{"formula": "LaAg₅F₈", "sg": "I-4m2, No. 119", "case": "Hg_{Ag} (site 2 of 2), Hg doping level: 20%", "xc": "HSE06", "calculated maximum gap around the Fermi energy [eV]": 2.739, "calculated HOMO-LUMO gap [eV]": 0.000}
{"formula": "HfZr₃S₄Se₄", "sg": "P3m1, No. 156", "case": "V_{Se}⁰ (next to 1 Hf and 2 Zr), 36-atom supercell", "xc": "LDA", "calculated maximum gap around the Fermi energy [eV]": 0.859, "calculated HOMO-LUMO gap [eV]": 0.000}
{"formula": "CsMg₃CdAs₃", "sg": "Pmm2, No. 25", "case": "Mg_{Cd}⁰, 32-atom supercell", "xc": "SCAN", "calculated maximum gap around the Fermi energy [eV]": 1.443, "calculated HOMO-LUMO gap [eV]": 1.443}
{"formula": "double perovskite Ba2CdWO6", "sg": "Fm-3m", "case": "Hg substituting for Cd, 1 in 4", "xc": "HSE06", "calculated maximum gap around the Fermi energy [eV]": 4.066, "calculated HOMO-LUMO gap [eV]": 4.066}
{"formula": "MgMn₂P₂O₈F₂", "sg": "P-1, No. 2", "case": "V_{Mn}⁰ (site 1 of 2), 30-atom supercell", "xc": "DD-RSH-CAM", "calculated maximum gap around the Fermi energy [eV]": 3.158, "calculated HOMO-LUMO gap [eV]": 3.158, "total spin magnetic moment of the cell [μ_B]": 3, "largest atomic spin magnetic moment [μ_B]": 3.008}
{"formula": "SnSi₅C₆", "sg": "C222, No. 21", "xc": "HSE06", "calculated maximum gap around the Fermi energy [eV]": 2.283, "calculated HOMO-LUMO gap [eV]": 2.283}
{"formula": "Cs2Li2ZrSe4", "sg": "C222", "case": "S substituting for Se, 1 in 16", "xc": "HSE06", "calculated maximum gap around the Fermi energy [eV]": 3.449, "calculated HOMO-LUMO gap [eV]": 3.449}
{"formula": "Fr₂NaTlCl₆", "sg": "Fm-3m, No. 225", "case": "Br_{Cl}, Br doping level: 4.17%", "xc": "r2SCAN+rVV10", "remark": "doubtful", "calculated maximum gap around the Fermi energy [eV]": 2.891}
{"formula": "Cd₇ZnTe₈", "sg": "P3m1, No. 156", "xc": "PBE0", "calculated maximum gap around the Fermi energy [eV]": 2.159, "calculated HOMO-LUMO gap [eV]": 2.159}
{"formula": "Ga2B3P5", "sg": "Imm2", "xc": "HSE06", "calculated maximum gap around the Fermi energy [eV]": 0.772, "calculated HOMO-LUMO gap [eV]": 0.772}
{"formula": "CdI2-type SiS2", "sg": "P-3m1", "xc": "GW (G0W0@r2SCAN)", "calculated maximum gap around the Fermi energy [eV]": 2.558, "calculated HOMO-LUMO gap [eV]": 2.558}
{"formula": "BaMgAsH", "sg": "P3m1, No. 156", "case": "Se_{As}, site fraction 1/9", "xc": "HSE06", "calculated maximum gap around the Fermi energy [eV]": 2.342, "calculated HOMO-LUMO gap [eV]": 0.000}
{"formula": "Mg3MoN4", "sg": "Pmn21", "case": "S substituting for N (site 3 of 3), 1 in 16", "xc": "HSE06", "calculated maximum gap around the Fermi energy [eV]": 2.257, "calculated HOMO-LUMO gap [eV]": 1.608, "total spin magnetic moment of the cell [μ_B]": 1, "largest atomic spin magnetic moment [μ_B]": 0.704}
{"formula": "Zn₃Al₂Sn₃N₈", "sg": "P-4, No. 81", "case": "Ge_{Al} (site 2 of 2), site fraction 1/4", "xc": "HSE06", "calculated maximum gap around the Fermi energy [eV]": 1.533, "calculated HOMO-LUMO gap [eV]": 0.000}
{"formula": "wurtzite CdS", "sg": "P63mc", "xc": "evGW0@r2SCAN", "calculated maximum gap around the Fermi energy [eV]": 2.115, "calculated HOMO-LUMO gap [eV]": 2.115, "experimental value": "band gap 2.4 eV (bulk)"}
{"formula": "CsKZnSn", "sg": "P21/m", "case": "neutral Sn-on-Zn antisite, 32-atom cell", "xc": "HISS", "calculated maximum gap around the Fermi energy [eV]": 0.672, "calculated HOMO-LUMO gap [eV]": 0.672}
{"formula": "wolframite-type ScTaO₄", "case": "As_{Sc}, site fraction 1/4", "xc": "GW (G0W0@r2SCAN)", "calculated maximum gap around the Fermi energy [eV]": 4.301, "calculated HOMO-LUMO gap [eV]": 4.301}
{"formula": "TlHSnF₆", "sg": "P1, No. 1", "case": "V_{F}⁰ (site 6 of 6), 36-atom supercell", "xc": "GGA-PBEsol", "calculated maximum gap around the Fermi energy [eV]": 1.888, "calculated HOMO-LUMO gap [eV]": 0.279}
{"formula": "YHBrI", "sg": "P-6m2", "case": "neutral Br vacancy, 32-atom cell", "xc": "HSE06+D3(BJ)", "calculated maximum gap around the Fermi energy [eV]": 1.914, "calculated HOMO-LUMO gap [eV]": 1.074, "total spin magnetic moment of the cell [μ_B]": 1, "largest atomic spin magnetic moment [μ_B]": 0.140}
{"formula": "CdZn₇S₇Se", "sg": "P3m1, No. 156", "xc": "HSE06", "calculated maximum gap around the Fermi energy [eV]": 1.826, "calculated HOMO-LUMO gap [eV]": 1.826}
{"formula": "RbVP₂S₇", "sg": "C2, No. 5", "case": "Pᵢ⁰, 33-atom supercell", "xc": "r2SCANh", "calculated maximum gap around the Fermi energy [eV]": 1.657, "calculated HOMO-LUMO gap [eV]": 1.657, "total spin magnetic moment of the cell [μ_B]": 5, "largest atomic spin magnetic moment [μ_B]": 1.826}
{"formula": "CaWO₄", "sg": "I4₁/a, No. 88", "case": "Te_{Ca}, site fraction 1/8", "xc": "r2SCAN+rVV10", "calculated maximum gap around the Fermi energy [eV]": 2.666, "calculated HOMO-LUMO gap [eV]": 0.901}
{"formula": "AgBC₄N₄", "sg": "P-43m, No. 215", "case": "Au_{Ag}, site fraction 1/4", "xc": "HSE06", "calculated maximum gap around the Fermi energy [eV]": 5.123, "calculated HOMO-LUMO gap [eV]": 5.123}
{"formula": "La₆MoO₁₂", "sg": "R-3, No. 148", "case": "S_{O} (next to 4 La), site fraction 1/24", "xc": "RS-DDH", "calculated maximum gap around the Fermi energy [eV]": 3.997, "calculated HOMO-LUMO gap [eV]": 3.997}